Computed values

Within r2SCAN+rVV10, Rb4Pm3HoS8 (space group R-3m) is found to have a hole mass (in the ab plane) of 0.65 m_e and a hole mass (along c) of 4.0 m_e. AgCuInGaSe4 (space group I-4) was studied in r2SCAN+rVV10, where its elastic constant (C16) equals 0.9 GPa. Within r2SCAN+rVV10, Ba2AuBi5 (space group I4mm) is found to have a width of hyperbolic range of 0.00 eV and a mean interband ε2 from 800 to 2500 nm of 44. Within r2SCAN+rVV10, B18H16S2 (space group P2_1/c) is found to have an electron mass (at 12° from a) of 3.0 m_e, an electron mass (at 12° from the normal to the ab plane) of 7.0 m_e and an electron mass (along b) of 12 m_e.